Relaxed structures from a DFT study of these cases:
- a Si dangling bond (backed by two Si and one O) with added SH near the interface of La-doped HfO2/SiO2 on Si(001)
- a Si dangling bond (backed by two Si and one O) near the interface of La-doped HfO2/SiO2 on Si(001)

They can include metastable forms and reference structures, such as a clean host or a free molecule. Learned potentials proposed many of the starting structures, and made any amorphous part.

A periodic cell (H4Hf29La4O128SSi122), relaxed in r2SCAN:
288
Lattice="10.8885 0 0 0 10.8885 0 -0.2157 0.2866 38.3443" pbc="T T T"
Si 7.337 1.491 0.137
Si 3.553 9.459 0.286
Si 6.41 6.525 0.351
Si 9.256 3.949 0.47
Si 1.635 6.993 0.452
Si 9.957 10.047 0.477
Si 0.705 0.952 0.62
Si 4.237 4.303 0.553
Si 5.511 2.595 1.502
Si 5.32 8.294 1.502
Si 10.859 8.195 1.628
Si 8.01 5.467 1.725
Si 8.242 0.071 1.776
Si 10.752 2.76 1.83
Si 2.505 10.899 1.785
Si 2.739 5.507 1.879
Si 6.727 9.572 2.944
Si 4.032 1.388 2.95
Si 6.713 4.02 3.046
Si 9.436 6.862 2.985
Si 1.294 4.125 3.102
Si 4.077 6.96 3.101
Si 9.429 1.456 3.242
Si 1.243 9.504 3.159
Si 5.363 10.916 4.349
Si 2.69 2.745 4.389
Si 5.392 5.479 4.387
Si 10.788 5.507 4.397
Si 8.077 8.214 4.355
Si 8.04 2.786 4.53
Si 2.658 8.208 4.491
Si 10.806 10.918 4.493
Si 1.325 1.395 5.794
Si 6.676 1.377 5.799
Si 4.007 4.138 5.756
Si 9.45 4.162 5.804
Si 1.27 6.833 5.795
Si 6.762 6.832 5.757
Si 4.028 9.591 5.788
Si 9.415 9.553 5.781
Si 5.339 2.774 7.142
Si 10.82 2.774 7.126
Si 2.638 5.468 7.134
Si 5.384 8.198 7.117
Si 10.801 8.215 7.139
Si 8.069 10.913 7.136
Si 8.105 5.509 7.17
Si 2.674 10.932 7.167
Si 3.998 1.424 8.529
Si 9.44 1.401 8.477
Si 1.284 4.122 8.502
Si 6.724 4.125 8.5
Si 4.01 6.84 8.48
Si 9.463 6.871 8.524
Si 1.289 9.565 8.509
Si 6.726 9.562 8.501
Si 10.828 0.078 9.847
Si 8.06 2.733 9.857
Si 2.615 2.763 9.878
Si -0.056 5.502 9.855
Si 5.364 5.49 9.86
Si 2.654 8.184 9.864
Si 8.089 8.223 9.868
Si 5.39 10.953 9.853
Si 9.458 4.104 11.145
Si 3.993 4.113 11.207
Si 6.735 6.852 11.222
Si 4.03 9.586 11.174
Si 9.448 9.623 11.183
Si 1.269 1.425 11.274
Si 6.696 1.408 11.295
Si 1.311 6.817 11.262
Si 8.096 5.41 12.501
Si 10.811 8.263 12.505
Si 5.258 2.763 12.648
Si 10.763 2.822 12.605
Si 2.667 5.402 12.636
Si 5.387 8.262 12.554
Si 2.702 10.934 12.558
Si 8.128 10.956 12.615
Si 9.479 6.808 13.764
Si 6.692 4.131 13.916
Si 4.048 6.859 13.875
Si 1.296 9.617 13.868
Si 9.422 1.487 14.014
Si 6.764 9.594 13.964
Si 3.898 1.398 14.107
Si 1.287 4.04 14.075
Si 0.309 0.443 15.111
Si 0.221 5.832 15.144
Si 7.935 7.897 15.109
Si 2.479 8.034 15.131
Si 5.631 5.77 15.216
Si 5.614 0.283 15.298
Si 7.767 2.603 15.338
Si 1.976 2.155 15.433
O 1.346 6.941 15.58
O 6.794 6.858 15.675
O 6.692 1.431 15.776
H 5.026 5.202 16.448
O 8.876 8.362 16.369
H -0.091 10.83 16.442
O 3.173 8.565 16.512
O 10.459 5.428 16.579
O 8.215 3.404 16.694
O 5.044 10.459 16.656
O 2.02 2.346 17.102
Si 3.787 9.766 17.389
O 2.633 10.824 17.698
Si 8.901 8.311 17.97
Si 8.134 3.958 18.212
Si 10.511 5.625 18.162
Si 1.906 1.243 18.324
O 7.234 5.301 18.362
O 7.419 7.971 18.507
O 9.423 9.74 18.463
O 0.358 0.818 18.632
O 9.876 7.102 18.575
O 9.616 4.401 18.724
O 1.106 5.593 18.799
O 4.313 9.159 18.797
O 7.507 2.793 19.115
O 5.184 6.692 19.095
Si 6.806 6.623 19.202
Si 10.3 10.679 19.459
O 2.581 1.678 19.723
Si 4.271 7.844 19.766
O 5.722 0.971 19.898
O 2.797 7.217 20.038
Si 2.046 5.773 20.105
O 3.208 4.653 20.153
Si 6.558 2.274 20.308
O 0.324 9.567 20.26
O 9.365 0.579 20.477
O 5.583 3.556 20.7
O 7.282 6.669 20.744
O 2.875 9.881 20.888
O 5.103 8.458 21.038
Hf 4.751 10.593 21.079
O 0.58 3.1 21.251
Si 4.264 4.288 21.329
O 1.054 5.665 21.411
La 9.928 7.409 21.482
Si 1.408 9.78 21.495
O 9.481 4.999 21.577
O 8.463 9.183 21.644
Hf 2.114 1.95 21.666
O 7.448 2.09 21.656
Si 0.037 4.413 21.974
O 4.916 5.562 22.085
O 1.073 0.305 22.24
Hf 8.36 0.277 22.154
O 3.93 0.946 22.334
Hf 6.784 8.293 22.324
O 3.446 3.415 22.409
O 1.079 8.545 22.436
O 6.309 10.403 22.384
La 7.328 4.589 22.508
O 7.828 6.807 23.149
O 9.628 0.558 23.586
O 0.004 4.156 23.559
O 2.639 6.815 23.696
O 10.216 7.417 23.758
O 5.291 8.134 23.832
O 1.955 1.99 23.932
Hf 4.484 6.373 23.921
O 5.788 2.602 24.067
Hf 3.999 1.792 24.202
O 7.572 9.125 24.333
Hf 1.147 7.874 24.447
O 6.205 5.183 24.473
Hf 0.477 0.812 24.561
O 1.358 9.919 24.948
Hf 8.641 7.484 24.97
O 4.168 10.835 25.005
Hf 5.867 9.746 25.247
Hf 10.714 4.305 25.523
O 0.792 6.049 25.456
O 8.993 5.49 25.573
O 10.383 2.177 25.738
Hf 5.989 3.694 25.786
O 4.179 5.86 25.86
O 4.204 2.7 26.169
O 9.858 8.477 26.234
O 2.252 7.941 26.302
O 7.699 2.985 26.398
O 4.812 8.689 26.562
Hf 2.779 9.887 26.557
O 6.666 10.919 26.63
O 1.88 0.886 26.716
O 1.53 4.003 26.805
Hf 2.319 5.945 26.786
O 7.431 7.415 26.815
Hf 5.396 6.876 27.343
Hf 9.161 2.001 27.433
O 6.322 5.056 27.358
O 9.877 4.113 27.534
Hf 8.307 5.478 27.543
O 9.687 10.929 27.718
Hf 3.179 2.004 27.811
O 4.067 10.916 27.935
Hf 9.015 8.813 27.986
O 3.797 5.977 28.291
O 1.084 6.15 28.408
O 1.731 9.579 28.409
Hf 6.147 0.372 28.514
O 9.244 6.837 28.686
O -0.144 2.16 28.8
Hf 0.672 4.075 28.808
O 7.614 1.803 28.936
O 5.039 2.153 29.036
O 7.416 9.63 29.008
O 2.517 3.41 29.147
Hf 0.359 11.079 29.134
O 5.781 7.249 29.283
O 8.034 4.674 29.43
O 10.355 9.185 29.477
O 2.272 0.945 29.569
Hf 1.15 7.756 29.696
O 3.214 8.038 29.817
Hf 3.251 10.06 29.965
Hf 6.702 3.317 30.123
O 5.257 10.243 30.134
Hf 4.134 6.197 30.237
O 5.104 4.456 30.523
Hf 6.471 8.654 30.609
O -0.055 4.669 30.654
O 2.183 5.808 30.845
Hf 9.086 5.917 30.816
O 8.108 7.644 30.893
O -0.167 7.174 31.024
O -0.079 0.55 31.144
La 3.589 2.38 31.14
O 1.499 9.271 31.187
O 6.109 2.033 31.638
O 1.188 2.932 31.721
O 5.125 7.464 31.739
O 7.866 4.282 31.837
Si 1.344 4.708 31.805
O 3.355 10.916 31.857
La 9.771 9 31.978
Si 0.07 1.809 32.158
O 9.459 2.351 32.294
O 7.245 9.635 32.423
O 2.939 4.327 32.564
O 9.254 6.562 32.932
Si 8.492 3.399 33.052
Hf 2.291 9.722 33.053
O 0.659 5.26 33.153
Si 6.031 1.994 33.262
Si 4.643 7.467 33.302
O 3.113 7.961 33.346
O 4.833 3.07 33.607
O 0.575 1.345 33.654
O 4.799 5.897 33.745
O 5.752 0.488 33.785
Si 3.985 4.48 33.79
Si 6.485 9.906 33.835
O 7.392 2.563 33.894
Si 10.139 5.626 33.875
O 0.3 9.751 33.863
O 9.329 4.238 34.128
O 5.524 8.596 34.09
O 3.08 10.653 34.625
Si 0.062 11.121 34.751
O 9.443 0.612 35.212
O 3.294 4.465 35.225
O 7.437 9.951 35.16
O 10.5 6.194 35.338
Si 2.632 0.408 36.008
O 2.783 2.023 36.008
O 1.006 11.032 36.063
Si 8.277 10.879 36.195
Si 2.506 3.578 36.308
O 0.954 4.053 36.279
H 6.285 8.035 36.375
Si 0.103 5.394 36.651
S 7.275 7.326 36.947
O 7.251 0.995 37
O 3.465 10.631 37.245
O 9.116 10.047 37.31
O 9.719 4.959 37.531
O 0.991 6.448 37.474
H 0.859 1.803 37.658
O 3.106 3.912 37.752
O 8.022 3.107 38.209
O 2.413 8.454 38.233
O 5.032 5.72 38.265

A periodic cell (H4Hf29La4O128SSi122), relaxed in r2SCAN:
288
Lattice="10.8885 0 0 0 10.8885 0 -0.2157 0.2866 38.3443" pbc="T T T"
Si 7.34 1.488 0.14
Si 3.559 9.455 0.28
Si 6.42 6.519 0.354
Si 9.262 3.943 0.478
Si 1.641 6.991 0.456
Si 9.963 10.046 0.469
Si 0.713 0.949 0.616
Si 4.248 4.293 0.555
Si 5.515 2.584 1.507
Si 5.329 8.294 1.496
Si 10.863 8.194 1.626
Si 8.013 5.461 1.733
Si 8.251 0.068 1.775
Si 10.765 2.756 1.829
Si 2.511 10.893 1.781
Si 2.752 5.504 1.876
Si 6.734 9.569 2.943
Si 4.037 1.379 2.952
Si 6.719 4.011 3.05
Si 9.442 6.86 2.984
Si 1.305 4.124 3.101
Si 4.089 6.958 3.098
Si 9.437 1.454 3.24
Si 1.249 9.5 3.157
Si 2.697 2.741 4.389
Si 5.4 5.475 4.387
Si 10.795 5.504 4.396
Si 8.084 8.211 4.355
Si 5.37 10.91 4.35
Si 8.048 2.78 4.532
Si 2.666 8.204 4.488
Si 10.814 10.915 4.492
Si 1.332 1.392 5.794
Si 6.683 1.371 5.801
Si 4.014 4.135 5.755
Si 9.458 4.158 5.803
Si 1.278 6.829 5.793
Si 6.769 6.828 5.757
Si 4.035 9.586 5.788
Si 9.422 9.55 5.78
Si 5.347 2.771 7.142
Si 10.827 2.771 7.126
Si 2.645 5.465 7.133
Si 5.39 8.194 7.117
Si 10.809 8.211 7.137
Si 8.077 10.908 7.137
Si 8.113 5.505 7.17
Si 2.682 10.929 7.167
Si 4.005 1.421 8.529
Si 9.447 1.397 8.477
Si 1.291 4.118 8.502
Si 6.731 4.122 8.5
Si 4.016 6.837 8.481
Si 9.471 6.868 8.523
Si 1.296 9.562 8.509
Si 6.733 9.557 8.502
Si -0.054 0.074 9.847
Si 8.067 2.729 9.857
Si 2.622 2.759 9.877
Si -0.049 5.498 9.855
Si 5.371 5.487 9.86
Si 2.66 8.18 9.864
Si 8.096 8.219 9.868
Si 5.397 10.95 9.853
Si 9.465 4.102 11.145
Si 3.999 4.11 11.207
Si 6.742 6.849 11.222
Si 4.037 9.583 11.174
Si 9.454 9.62 11.183
Si 1.276 1.422 11.273
Si 6.702 1.405 11.295
Si 1.318 6.814 11.262
Si 8.102 5.407 12.502
Si -0.071 8.259 12.505
Si 5.264 2.76 12.649
Si 10.769 2.82 12.605
Si 2.674 5.398 12.636
Si 5.394 8.259 12.554
Si 2.708 10.931 12.557
Si 8.134 10.954 12.616
Si 9.485 6.805 13.765
Si 6.699 4.128 13.918
Si 4.055 6.856 13.875
Si 1.302 9.615 13.867
Si 9.427 1.485 14.014
Si 6.769 9.592 13.965
Si 3.904 1.395 14.106
Si 1.293 4.037 14.075
Si 0.314 0.441 15.11
Si 0.228 5.829 15.145
Si 7.942 7.895 15.111
Si 2.485 8.032 15.129
Si 5.637 5.767 15.217
Si 5.619 0.281 15.299
Si 7.773 2.602 15.34
Si 1.982 2.151 15.433
O 1.354 6.939 15.579
O 6.801 6.855 15.676
O 6.699 1.429 15.776
H 5.032 5.2 16.449
O 8.883 8.361 16.37
H -0.088 10.827 16.441
O 3.18 8.566 16.509
O 10.467 5.426 16.581
O 8.22 3.401 16.697
O 5.047 10.461 16.657
O 2.027 2.341 17.1
Si 3.793 9.764 17.39
O 2.636 10.818 17.703
Si 8.907 8.31 17.972
Si 8.141 3.956 18.215
Si 10.519 5.624 18.165
Si 1.91 1.24 18.324
O 7.241 5.3 18.366
O 7.425 7.968 18.507
O 9.426 9.739 18.467
O 0.361 0.818 18.63
O 9.883 7.101 18.575
O 9.623 4.4 18.724
O 1.113 5.592 18.802
O 4.321 9.153 18.794
O 7.515 2.793 19.12
O 5.19 6.689 19.1
Si 6.813 6.622 19.205
Si 10.305 10.678 19.459
O 2.583 1.678 19.723
Si 4.278 7.843 19.769
O 5.73 0.971 19.902
O 2.804 7.215 20.042
Si 2.052 5.772 20.11
O 3.213 4.652 20.159
Si 6.566 2.274 20.313
O 0.332 9.566 20.256
O 9.373 0.578 20.481
O 5.59 3.555 20.704
O 7.29 6.67 20.746
O 2.885 9.878 20.885
O 5.112 8.459 21.038
Hf 4.759 10.594 21.083
O 0.583 3.102 21.252
Si 4.271 4.287 21.334
O 1.057 5.665 21.413
La 9.934 7.41 21.484
Si 1.417 9.779 21.491
O 9.485 5.001 21.577
O 8.469 9.185 21.648
Hf 2.116 1.951 21.666
O 7.456 2.091 21.661
Si 0.04 4.414 21.976
O 4.924 5.561 22.088
O 1.08 0.304 22.235
Hf 8.369 0.278 22.159
O 3.933 0.948 22.334
Hf 6.79 8.295 22.327
O 3.452 3.414 22.414
O 1.088 8.543 22.431
O 6.314 10.405 22.391
La 7.335 4.59 22.515
O 7.834 6.809 23.153
O 9.638 0.56 23.59
O 0.004 4.157 23.56
O 2.646 6.812 23.692
O 10.221 7.426 23.761
O 5.294 8.138 23.832
O 1.956 1.993 23.93
Hf 4.49 6.375 23.923
O 5.793 2.608 24.072
Hf 4.002 1.798 24.201
O 7.575 9.128 24.337
Hf 1.157 7.873 24.442
O 6.211 5.188 24.479
Hf 0.485 0.817 24.573
O 1.362 9.918 24.944
Hf 8.646 7.49 24.973
O 4.167 10.84 25.002
Hf 5.868 9.754 25.243
Hf 10.717 4.308 25.524
O 0.798 6.05 25.453
O 8.998 5.496 25.573
O 10.381 2.182 25.742
Hf 5.986 3.702 25.791
O 4.182 5.861 25.861
O 4.2 2.707 26.167
O 9.856 8.483 26.243
O 2.258 7.943 26.299
O 7.7 3.006 26.409
O 4.816 8.697 26.561
Hf 2.778 9.891 26.554
O 6.662 10.931 26.626
O 1.877 0.893 26.699
O 1.533 4.003 26.807
Hf 2.321 5.947 26.788
O 7.431 7.415 26.817
Hf 5.396 6.884 27.346
Hf 9.16 2.008 27.437
O 6.317 5.062 27.367
O 9.881 4.12 27.535
Hf 8.303 5.478 27.54
O 9.682 10.935 27.723
Hf 3.169 2.014 27.805
O 4.059 10.925 27.932
Hf 9.009 8.815 27.991
O 3.795 5.986 28.293
O 1.081 6.155 28.407
O 1.723 9.586 28.405
Hf 6.141 0.379 28.509
O 9.24 6.837 28.691
O -0.148 2.165 28.805
Hf 0.669 4.082 28.812
O 7.609 1.807 28.936
O 5.034 2.162 29.031
O 7.408 9.636 29.005
O 2.514 3.418 29.148
Hf 0.351 11.082 29.142
O 5.777 7.259 29.284
O 8.036 4.675 29.429
O 10.347 9.189 29.482
O 2.264 0.953 29.562
Hf 1.146 7.761 29.697
O 3.209 8.047 29.815
Hf 3.245 10.069 29.96
Hf 6.695 3.325 30.116
O 5.251 10.252 30.13
Hf 4.131 6.207 30.239
O 5.1 4.465 30.52
Hf 6.465 8.666 30.612
O -0.058 4.678 30.657
O 2.176 5.822 30.845
Hf 9.081 5.926 30.812
O 8.102 7.651 30.895
O -0.172 7.181 31.028
La 3.585 2.389 31.136
O -0.086 0.561 31.151
O 1.493 9.283 31.181
O 6.107 2.046 31.634
O 1.188 2.942 31.72
O 5.12 7.471 31.736
O 7.863 4.296 31.836
Si 1.34 4.719 31.805
O 3.349 10.927 31.851
La 9.763 9.008 31.983
Si 0.069 1.82 32.162
O 9.461 2.369 32.3
O 7.243 9.653 32.413
O 2.936 4.34 32.561
O 9.254 6.581 32.94
Hf 2.289 9.731 33.048
Si 8.487 3.414 33.052
O 0.654 5.264 33.157
Si 6.027 2.007 33.258
Si 4.639 7.481 33.303
O 3.105 7.967 33.338
O 4.831 3.085 33.604
O 0.58 1.358 33.656
O 4.794 5.909 33.745
O 5.745 0.503 33.778
Si 3.981 4.494 33.787
Si 6.481 9.921 33.829
O 7.388 2.576 33.892
Si 10.136 5.637 33.875
O 0.298 9.764 33.863
O 9.315 4.256 34.134
O 5.513 8.622 34.07
O 3.081 10.658 34.619
Si 0.067 11.134 34.753
O 7.451 9.981 35.137
O 9.454 0.638 35.222
O 3.287 4.471 35.221
O 10.491 6.196 35.348
Si 2.638 0.409 36.005
O 2.791 2.025 36.007
O 1.012 11.037 36.064
Si 8.282 10.89 36.189
Si 2.511 3.578 36.307
O 0.955 4.049 36.285
Si 0.105 5.388 36.653
H 7.994 6.426 36.855
S 7.146 7.47 36.918
O 7.254 0.999 37.002
O 3.469 10.631 37.243
O 9.121 10.052 37.301
O 9.703 4.958 37.52
O 0.985 6.44 37.484
H 0.866 1.804 37.656
O 3.111 3.913 37.751
O 8.024 3.107 38.215
O 2.417 8.45 38.229
O 5.062 5.693 38.27

A periodic cell (H4Hf29La4O128SSi122), relaxed in r2SCAN:
288
Lattice="10.8885 0 0 0 10.8885 0 -0.2157 0.2866 38.3443" pbc="T T T"
Si 7.337 1.5 0.142
Si 6.412 6.53 0.33
Si 3.564 9.466 0.279
Si 1.643 7.001 0.448
Si 9.255 3.956 0.469
Si 9.947 10.045 0.479
Si 0.694 0.958 0.603
Si 4.242 4.307 0.55
Si 5.513 2.601 1.505
Si 5.326 8.303 1.498
Si 10.864 8.198 1.63
Si 8.01 5.478 1.721
Si 2.501 0.019 1.768
Si 8.241 0.08 1.782
Si 10.749 2.762 1.827
Si 2.745 5.514 1.875
Si 4.028 1.392 2.945
Si 6.726 9.578 2.947
Si 6.716 4.029 3.046
Si 9.437 6.867 2.985
Si 1.297 4.129 3.094
Si 4.085 6.966 3.099
Si 9.433 1.462 3.246
Si 1.248 9.515 3.155
Si 5.36 0.034 4.347
Si 2.691 2.751 4.387
Si 5.395 5.484 4.388
Si 10.791 5.511 4.393
Si 8.079 8.221 4.355
Si 10.81 0.034 4.494
Si 8.042 2.792 4.53
Si 2.661 8.214 4.486
Si 1.328 1.402 5.793
Si 6.676 1.383 5.798
Si 4.008 4.144 5.754
Si 9.453 4.167 5.802
Si 1.273 6.839 5.79
Si 6.764 6.838 5.757
Si 4.029 9.597 5.787
Si 9.418 9.558 5.781
Si 5.341 2.78 7.141
Si 10.822 2.78 7.125
Si 2.64 5.475 7.131
Si 5.385 8.204 7.116
Si 10.804 8.219 7.138
Si 8.07 10.919 7.134
Si 8.108 5.514 7.17
Si 2.676 10.938 7.167
Si 4.001 1.429 8.528
Si 9.441 1.406 8.476
Si 1.286 4.128 8.501
Si 6.726 4.13 8.499
Si 4.012 6.846 8.479
Si 9.466 6.876 8.523
Si 1.291 9.57 8.509
Si 6.728 9.567 8.501
Si 10.829 0.083 9.846
Si 8.062 2.738 9.856
Si 2.617 2.768 9.877
Si -0.053 5.507 9.855
Si 5.366 5.496 9.859
Si 2.656 8.189 9.864
Si 8.091 8.228 9.866
Si 5.392 10.958 9.853
Si 9.46 4.11 11.145
Si 3.995 4.119 11.206
Si 6.737 6.858 11.221
Si 4.032 9.592 11.174
Si 9.45 9.628 11.183
Si 1.271 1.43 11.272
Si 6.698 1.414 11.295
Si 1.314 6.822 11.262
Si 8.098 5.416 12.502
Si 10.813 8.268 12.505
Si 5.26 2.768 12.648
Si 10.765 2.827 12.605
Si 2.67 5.407 12.635
Si 5.389 8.267 12.553
Si 2.703 10.939 12.557
Si 8.13 10.962 12.615
Si 9.481 6.813 13.765
Si 6.695 4.136 13.917
Si 4.051 6.864 13.874
Si 1.297 9.623 13.868
Si 9.423 1.493 14.013
Si 6.766 9.599 13.965
Si 3.9 1.402 14.106
Si 1.29 4.044 14.075
Si 0.309 0.449 15.111
Si 0.225 5.837 15.144
Si 7.938 7.902 15.111
Si 2.481 8.039 15.128
Si 5.633 5.775 15.217
Si 5.615 0.288 15.299
Si 7.769 2.609 15.339
Si 1.978 2.159 15.434
O 1.35 6.947 15.578
O 6.797 6.863 15.676
O 6.694 1.436 15.775
H 5.029 5.207 16.448
O 8.88 8.367 16.371
H 10.793 10.837 16.442
O 3.177 8.572 16.508
O 10.465 5.432 16.58
O 8.218 3.407 16.696
O 5.045 10.467 16.657
O 2.025 2.347 17.102
Si 3.79 9.769 17.389
O 2.634 10.823 17.702
Si 8.905 8.314 17.972
Si 8.139 3.96 18.215
Si 10.517 5.628 18.164
Si 1.908 1.245 18.325
O 7.238 5.303 18.366
O 7.423 7.973 18.507
O 9.425 9.743 18.468
O 0.36 0.822 18.631
O 9.881 7.105 18.575
O 9.621 4.404 18.724
O 1.111 5.597 18.802
O 4.318 9.157 18.794
O 7.514 2.796 19.119
O 5.188 6.693 19.1
Si 6.811 6.626 19.205
Si 10.305 10.682 19.46
O 2.582 1.681 19.724
Si 4.276 7.847 19.769
O 5.729 0.973 19.902
O 2.803 7.219 20.042
Si 2.051 5.776 20.109
O 3.212 4.655 20.157
Si 6.565 2.276 20.312
O 0.332 9.57 20.257
O 9.373 0.581 20.482
O 5.589 3.557 20.703
O 7.289 6.673 20.746
O 2.883 9.881 20.887
O 5.111 8.463 21.038
Hf 4.758 10.597 21.085
O 0.582 3.103 21.252
Si 4.269 4.29 21.332
O 1.057 5.667 21.414
La 9.933 7.412 21.484
Si 1.416 9.781 21.493
O 9.484 5.003 21.576
O 8.468 9.187 21.648
Hf 2.116 1.954 21.668
O 7.455 2.093 21.66
Si 0.039 4.416 21.976
O 4.923 5.564 22.086
O 1.08 0.306 22.238
Hf 8.367 0.281 22.16
O 3.933 0.951 22.335
Hf 6.789 8.296 22.328
O 3.45 3.418 22.412
O 1.085 8.545 22.432
O 6.314 10.407 22.391
La 7.334 4.592 22.513
O 7.833 6.81 23.152
O 9.637 0.561 23.591
O 0.001 4.157 23.56
O 2.645 6.815 23.692
O 10.22 7.424 23.761
O 5.294 8.138 23.832
O 1.956 1.996 23.931
Hf 4.489 6.376 23.922
O 5.79 2.607 24.071
Hf 4.001 1.797 24.205
O 7.575 9.128 24.337
Hf 1.155 7.873 24.444
O 6.21 5.188 24.477
Hf 0.485 0.817 24.571
O 1.361 9.918 24.945
Hf 8.646 7.489 24.973
O 4.168 10.839 25.003
Hf 5.868 9.752 25.246
Hf 10.716 4.307 25.525
O 0.798 6.048 25.453
O 8.997 5.495 25.575
O 10.383 2.18 25.743
Hf 5.989 3.7 25.79
O 4.181 5.861 25.859
O 4.203 2.706 26.17
O 9.857 8.482 26.242
O 2.255 7.942 26.301
O 7.7 2.998 26.406
O 4.814 8.695 26.561
Hf 2.778 9.889 26.555
O 6.663 10.927 26.63
O 1.882 0.893 26.697
O 1.532 4.002 26.808
Hf 2.321 5.945 26.787
O 7.432 7.416 26.817
Hf 5.396 6.882 27.344
Hf 9.16 2.005 27.438
O 6.32 5.061 27.363
O 9.88 4.117 27.537
Hf 8.305 5.479 27.543
O 9.683 10.933 27.726
Hf 3.172 2.011 27.808
O 4.06 10.921 27.935
Hf 9.01 8.816 27.991
O 3.797 5.979 28.29
O 1.082 6.152 28.408
O 1.72 9.586 28.406
Hf 6.142 0.377 28.513
O 9.243 6.838 28.689
O -0.148 2.163 28.808
Hf 0.67 4.08 28.814
O 7.609 1.806 28.937
O 5.034 2.158 29.035
O 7.409 9.634 29.007
Hf 0.35 11.082 29.149
O 2.514 3.413 29.151
O 5.777 7.256 29.282
O 8.035 4.675 29.43
O 10.345 9.189 29.485
O 2.265 0.95 29.566
Hf 1.142 7.761 29.694
O 3.205 8.042 29.81
Hf 3.245 10.065 29.961
Hf 6.696 3.322 30.12
O 5.251 10.248 30.132
Hf 4.129 6.202 30.237
O 5.1 4.461 30.523
Hf 6.466 8.661 30.612
O -0.057 4.672 30.659
O 2.18 5.811 30.846
Hf 9.083 5.922 30.816
O 8.102 7.647 30.894
O -0.17 7.177 31.027
La 3.585 2.385 31.141
O -0.082 0.556 31.159
O 1.494 9.279 31.182
O 6.11 2.04 31.636
O 1.186 2.937 31.732
O 5.114 7.468 31.731
O 7.861 4.294 31.838
Si 1.341 4.714 31.81
O 3.349 10.921 31.853
La 9.763 9.001 31.984
Si 0.065 1.817 32.17
O 9.455 2.364 32.295
O 7.246 9.647 32.418
O 2.936 4.334 32.57
O 9.252 6.576 32.937
Hf 2.288 9.725 33.049
Si 8.489 3.412 33.053
O 0.656 5.269 33.157
Si 6.032 2.003 33.26
Si 4.634 7.478 33.297
O 3.099 7.959 33.337
O 4.836 3.081 33.603
O 0.561 1.358 33.671
O 4.799 5.908 33.742
O 5.753 0.5 33.785
Si 3.988 4.49 33.789
Si 6.48 9.913 33.831
O 7.392 2.572 33.895
Si 10.136 5.637 33.877
O 0.297 9.76 33.868
O 9.325 4.25 34.13
O 5.503 8.622 34.061
O 3.079 10.661 34.616
Si 0.067 11.125 34.765
O 7.445 9.96 35.146
O 3.31 4.472 35.23
O 9.457 0.612 35.261
O 10.495 6.205 35.343
Si 2.642 0.411 36.004
O 2.784 2.027 36.004
O 1.018 11.026 36.072
Si 8.264 10.875 36.201
Si 2.514 3.582 36.305
O 0.965 4.064 36.269
Si 0.11 5.399 36.649
S 7.012 7.247 36.761
O 7.253 0.998 37.009
H 8.023 8.005 37.222
O 3.479 10.64 37.241
O 9.059 9.991 37.327
O 9.738 4.955 37.537
O 0.995 6.459 37.469
H 0.836 1.815 37.64
O 3.107 3.909 37.755
O 8.018 3.117 38.208
O 2.419 8.463 38.229
O 5.041 5.716 38.254
